DFT results

optB88-vdW run on LiB2C2 in R-3m, (0001) surface finished: γ_surf = 0.26 J/m^2
r²SCAN run on Cu3ZnAl2Si5AsP12 in #82, neutral Cu monovacancy (VCu) finished: change in total cell magnetization due to one vacancy = 0.00 Bohr magnetons
r²SCAN run on Hf2In2N in #187 finished: atomic volume = 18.8 Å³ per atom
r²SCAN run on La4Os12Ir3As49 in #148 finished: calculated band gap E_g = 0.12 eV
r²SCAN run on (10-1) PdSbO4 surface in #14 finished: γ_surf = 1.11 J/m^2
r²SCAN run on (001) Ba4O(O2)3 surface in #12 finished: ionization potential = 4.34 eV
r2SCAN+rVV10 run on (201) NaLiSnTe2 surface in #62 finished: γ_surf = 0.32 J/m^2
r²SCAN run on Lu4Al2O9 in P21/c, (11-1) surface finished: γ_surf = 1.43 J/m^2
G0W0@r2SCAN (with r2SCAN's spin-orbit coupling added) run on CaSn2O3 in #62 finished: calculated minimum direct band gap (G0W0+SOC) = 2.83 eV, calculated G0W0+SOC direct–fundamental gap difference = 0.11 eV
r²SCAN run on RbK2GaO(O2)2 in #36 finished: formation enthalpy = -1.36 eV atom⁻¹
the learned potential PET-MAD, at its own relaxed structure and not DFT's run on Ca3Th2Ge3 in #193 finished: volume V after geometry optimisation with a machine-learned force field = 27.88 Å³ per atom, MLFF-predicted E_form after MLFF relaxation = -0.673 eV atom⁻¹, energy relative to competing phases from a machine-learning potential at its own optimized geometries = 105 meV atom⁻¹
r²SCAN run on ordered Zr0.5Ti0.5Al3 in #123 finished: atomic volume = 16.6 Å³ per atom